{"formula": "contact between the (110) face of body-centered cubic molybdenum and the (0001) face of TaSi2 in the C40 structure", "case": "layers listed bottom to top, 11:4 commensurate supercell, up to 2.2% strain, close-packed directions misaligned by 11° between successive crystals", "xc": "r2SCAN", "remark": "an idealized interface", "interlayer spacing (between the lower Mo and the upper TaSi2) [Å]": 2.29, "shortest Mo-Si distance (between the lower Mo and the upper TaSi2) [Å]": 2.46, "shortest Mo-Ta distance (between the lower Mo and the upper TaSi2) [Å]": 2.66}
{"formula": "the bcc Mo(110) / one sheet of graphene / bcc Mo(110) junction", "case": "listed from the bottom up, matched at 6:8:6 surface cells, strained by up to 2.3%, each crystal's close-packed rows turned from the last one's by 7° then 7°, taking the sheet's zigzag rows", "xc": "r2SCAN+rVV10", "remark": "an idealized interface; a layer is distorted or partly rebuilt", "interlayer spacing (between the graphene and the upper Mo) [Å]": 2.67, "shortest C-Mo distance (between the graphene and the upper Mo) [Å]": 2.21}
{"formula": "fcc Rh(001) / 4 atomic planes of rock-salt TiN(001) / fcc Rh(001) junction", "case": "stack listed bottom to top, 5:4:5 surface unit cells, maximum strain 0.3%, twist between close-packed rows of successive crystals 27° then 27°", "xc": "r2SCAN", "remark": "an idealized interface", "interlayer spacing (between the lower Rh and the TiN) [Å]": 2.27, "shortest Rh-N distance (between the lower Rh and the TiN) [Å]": 2.14, "shortest Rh-Ti distance (between the lower Rh and the TiN) [Å]": 2.47}
{"formula": "Ti-terminated C49 TiSi2(010) / 4 atomic planes of hcp Ru(0001) / Ti-terminated C49 TiSi2(010) junction", "case": "stack listed bottom to top, 6:12:6 surface unit cells, maximum strain 2.4%, twist between close-packed rows of successive crystals 13° then 13°", "xc": "r2SCAN", "remark": "an idealized interface", "interlayer spacing (between the lower TiSi2 and the Ru) [Å]": 2.15, "shortest Si-Ru distance (between the lower TiSi2 and the Ru) [Å]": 2.42, "shortest Ti-Ru distance (between the lower TiSi2 and the Ru) [Å]": 2.42}
{"formula": "the bcc W(110) / one sheet of h-BN / bcc W(110) junction", "case": "listed from the bottom up, matched at 7:9:7 surface cells, strained by up to 1.6%, each crystal's close-packed rows turned from the last one's by 6° then 6°, taking the sheet's zigzag rows", "xc": "r2SCAN+rVV10", "remark": "an idealized interface; a layer is distorted or partly rebuilt", "interlayer spacing (between the lower W and the h-BN) [Å]": 2.64, "shortest W-B distance (between the lower W and the h-BN) [Å]": 2.48, "shortest W-N distance (between the lower W and the h-BN) [Å]": 2.18}
{"formula": "fcc Ir(111)/bcc W(110)/fcc Ir(111) trilayer with a spacer 7 atomic planes thick", "case": "stack listed bottom to top, 15:14:15 surface unit cells, maximum strain 1.8%, twist between close-packed rows of successive crystals 11° then 11°, leads twinned", "xc": "r2SCAN", "remark": "an idealized interface", "interlayer spacing (between the lower Ir and the W) [Å]": 2.29, "shortest Ir-W distance (between the lower Ir and the W) [Å]": 2.49}
{"formula": "bcc Mo(110) / fluorite PtAl2(110) junction", "case": "layers listed bottom to top, 14:4 commensurate supercell, up to 2.5% strain, close-packed directions misaligned by 14° between successive crystals", "xc": "r2SCAN", "remark": "an idealized interface", "interlayer spacing (between the lower Mo and the upper PtAl2) [Å]": 2.32, "shortest Mo-Al distance (between the lower Mo and the upper PtAl2) [Å]": 2.54, "shortest Mo-Pt distance (between the lower Mo and the upper PtAl2) [Å]": 2.68}
{"formula": "the fcc Cu(111) / 2 atomic planes of hcp Ru(0001) / fcc Cu(111) junction", "case": "listed from the bottom up, matched at 13:12:13 surface cells, strained by up to 1.8%, each crystal's close-packed rows turned from the last one's by 16° then 16°, the two leads aligned", "xc": "r2SCAN", "remark": "an idealized interface", "interlayer spacing (between the lower Cu and the Ru) [Å]": 2.29, "shortest Cu-Ru distance (between the lower Cu and the Ru) [Å]": 2.47}
{"formula": "the C54 TiSi2(001) / 7 atomic planes of N-terminated rock-salt TiN(111) / C54 TiSi2(001) junction", "case": "listed from the bottom up, matched at 3:7:3 surface cells, strained by up to 3%, each crystal's close-packed rows turned from the last one's by 18° then 18°, with a the shortest axis and c the longest", "xc": "r2SCAN", "remark": "an idealized interface", "interlayer spacing (between the TiN and the upper TiSi2) [Å]": 1.63, "shortest N-Si distance (between the TiN and the upper TiSi2) [Å]": 1.81, "shortest N-Ti distance (between the TiN and the upper TiSi2) [Å]": 1.92, "shortest Ti-Si distance (between the TiN and the upper TiSi2) [Å]": 2.91, "shortest Ti-Ti distance (between the TiN and the upper TiSi2) [Å]": 2.75}
{"formula": "hcp Ru(0001) / 4 atomic planes of hcp Ti(0001) / hcp Ru(0001) junction", "case": "stack listed bottom to top, 16:13:16 surface unit cells, maximum strain 1.5%, twist between close-packed rows of successive crystals 14° then 14°", "xc": "r2SCAN", "remark": "an idealized interface", "interlayer spacing (between the lower Ru and the Ti) [Å]": 2.15, "shortest Ru-Ti distance (between the lower Ru and the Ti) [Å]": 2.30}
{"formula": "the fcc Cu(111) / 1 atomic plane of bcc Mo(110) / fcc Cu(111) junction", "case": "listed from the bottom up, matched at 10:8:10 surface cells, strained by up to 1.1%, each crystal's close-packed rows turned from the last one's by 6° then 6°, the two leads aligned", "xc": "r2SCAN", "remark": "an idealized interface", "interlayer spacing (between the lower Cu and the Mo) [Å]": 2.24, "shortest Cu-Mo distance (between the lower Cu and the Mo) [Å]": 2.63}
{"formula": "bcc Mo/CsCl-type ScAl interface with contact planes Mo(110)//ScAl(110)", "case": "layers listed bottom to top, 9:4 commensurate supercell, up to 0.4% strain, close-packed directions misaligned by 19° between successive crystals", "xc": "r2SCAN", "remark": "an idealized interface", "interlayer spacing (between the lower Mo and the upper ScAl) [Å]": 2.34, "shortest Mo-Al distance (between the lower Mo and the upper ScAl) [Å]": 2.60, "shortest Mo-Sc distance (between the lower Mo and the upper ScAl) [Å]": 2.69}
{"formula": "contact between the (110) face of body-centered cubic tungsten and the (001) face of ZrSi2 in the C49 structure", "case": "layers listed bottom to top, 12:3 commensurate supercell, up to 2.2% strain, close-packed directions misaligned by 17° between successive crystals", "xc": "r2SCAN", "remark": "an idealized interface", "interlayer spacing (between the lower W and the upper ZrSi2) [Å]": 2.19, "shortest W-Si distance (between the lower W and the upper ZrSi2) [Å]": 2.47, "shortest W-Zr distance (between the lower W and the upper ZrSi2) [Å]": 2.79}
{"formula": "N-terminated rock-salt TiN(111) barrier layer of 11 atomic planes between fcc Ir(111) leads", "case": "films in order from the bottom, supercell of 16/13/16 surface cells, strained ≤ 0.5% to match, close-packed rows of each film at 14° then 14° to those of the film below, no misorientation between the two leads", "xc": "r2SCAN", "remark": "an idealized interface; a lower structure may exist", "interlayer spacing (between the TiN and the upper Ir) [Å]": 1.87, "shortest N-Ir distance (between the TiN and the upper Ir) [Å]": 1.99, "shortest Ti-Ir distance (between the TiN and the upper Ir) [Å]": 2.94}
{"formula": "hcp ruthenium(0001) / CrB-structured HfAl(001)", "case": "stacking listed from the bottom, 8:3 coincidence supercell, up to 2% strain, close-packed rows aligned", "xc": "r2SCAN", "remark": "an idealized interface", "interlayer spacing (between the lower Ru and the upper HfAl) [Å]": 2.20, "shortest Ru-Al distance (between the lower Ru and the upper HfAl) [Å]": 2.42, "shortest Ru-Hf distance (between the lower Ru and the upper HfAl) [Å]": 2.52}